Simulation summary

## C$_{4}$F$_{12}$P$_{2}$ [P$\bar{1}$, no. 2], pressurized to 0.5 GPa
DD-PBE0 results
theoretical band gap: 7.35 eV

## Pt$_{4}$Cu [I4/mmm, no. 139]
HSE12 results
theoretical band gap: 0.00 eV

## stibnite Sb$_{2}$S$_{3}$ [Pnma, no. 62], under uniaxial strain of -1% in the [001] direction
PBEsol+D3(BJ) results
theoretical band gap: 1.22 eV
observed: unstrained Sb2S3 (antimonite, Pnma): band gap 1.7 eV

## In$_{6}$P$_{4}$SbAs [Cm, no. 8], under biaxial strain of +3% in the (010) plane
EV93 results
theoretical band gap: 0.00 eV

## Ga$_{3}$B$_{2}$As$_{5}$ [R3m, no. 160]
optB86b-vdW results
theoretical band gap: 0.00 eV

## Nb$_{2}$Si [I4/mcm, no. 140]
LDA results
theoretical band gap: 0.00 eV

## In$_{2}$Al$_{3}$As$_{2}$Sb$_{3}$ [R3m, no. 160]
GW (G₀W₀@r2SCAN) results
remark: doubtful: the result may have an error that comes from the set-up or the analysis
theoretical band gap: 1.05 eV

## Ti$_{5}$Rh$_{4}$Al [P4/mmm, no. 123]
vdW-DF results
theoretical band gap: 0.00 eV

## Ta$_{2}$ScLaO$_{8}$ [C2, no. 5], -3% biaxial strain in the (100) plane, other dimensions held
LDA results
theoretical band gap: 3.65 eV

## Nb2BC [Amm2]
HSE06 results
theoretical band gap: 0.00 eV

## HfTiVN$_{3}$ [P3m1, no. 156], under biaxial strain of +0.8% in the (0001) plane
r2SCAN+SOC results
theoretical band gap: 0.00 eV

## Na2MoF5 [P4/mmm]
TPSS results
remark: not the ground state
theoretical band gap: 1.04 eV

## Cd$_{2}$SSe [I4$_{1}$/amd, no. 141]
sX-LDA results
theoretical band gap: 0.49 eV

## MoS$_{2}$ [R3m, no. 160], using the MoSe$_{2}$ cell parameters
HSE06 results
theoretical band gap: 0.83 eV

## Mg$_{2}$SSe [P$\bar{4}$m2, no. 115], under biaxial strain of +1% in the (100) plane
PBEsol results
theoretical band gap: 2.59 eV

## Cs2AsBr5 [I4mm]
HSE06 results
theoretical band gap: 3.43 eV